First-principles data

Task: estimate the r2SCAN result for a Zn atom (bonded to 4 O; 2.84 Å from the defect) at interstitial H (charge +1; as a hydroxyl; nearest metals Ga at 2.5 Å, In at 2.7 Å, Ga at 2.8 Å, Zn at 2.8 Å and In at 2.9 Å) in amorphous InGaZnO_x (In/Ga/Zn molar ratio 2/2/1) (remark: not checked against measurements; a learned potential made the glass; without the cell's charged background, about 0.2 eV higher per unit of positive charge; with the core hole its sign may differ).
Answer: initial-state ΔBE(Zn 1s) vs. the Zn mean in the defect-free film -0.45 eV and initial-state Zn 1s core-level binding energy shift relative to the same atom in the defect-free structure 0.06 eV

Q: What does r2SCAN give for polar orthorhombic (Pca21) ZrO2 with Ga on 6.25% of the cation sites and Ta on 6.25% of the cation sites (stress-free, one quasi-random Zr28Ga2Ta2O64 cell, uniform polarization reversal with oxygen crossing the cation planes, through Pbcm) (remark: the same calculation in r2SCAN+rVV10 missed its lab check; real films switch at far lower fields)?
A: The ideal coercive field from the steepest point of the switching energy profile, forward is 13.9 MV/cm and the theoretical intrinsic coercivity from the steepest slope of the polarization-reversal path, backward is 13.5 MV/cm.